{"compound": "In₁₂Sn₂Bi₇", "space_group": "No. 174", "method": "r2SCAN+rVV10", "formation energy [eV per atom]": 0.08}
{"compound": "CoNiPt", "space_group": "No. 44", "method": "DFT (r2SCAN)", "formation energy [eV per atom]": -0.10}
{"compound": "ZrNiCuGa", "space_group": "F-43m", "method": "DFT (r2SCAN)", "formation energy [eV per atom]": -0.45}
{"compound": "C₁₇H₁₂O₄", "space_group": "No. 2", "method": "r2SCAN+rVV10", "formation energy [eV per atom]": -0.22}
{"compound": "Ca4RhCu", "space_group": "C2/c", "method": "DFT (r2SCAN)", "formation energy [eV per atom]": -0.21}
{"compound": "Ce₉Ni₂₆P₁₂", "space_group": "No. 187", "method": "DFT (r2SCAN)", "formation energy [eV per atom]": -0.83}
{"compound": "BaSeF", "space_group": "C2/m", "method": "r2SCAN+rVV10", "formation energy [eV per atom]": -2.95}
{"compound": "CaRuIrSi₂", "space_group": "No. 119", "method": "DFT (r2SCAN)", "formation energy [eV per atom]": -0.93}